Simulation summary

A neutral In vacancy (next to 3 As and 1 P) in ordered InP₀.₅As₀.₅ (space group Pca2₁) (vs. pure elements, 32 atoms/cell) was studied in r2SCAN, where its ΔEf equals 2.99 eV.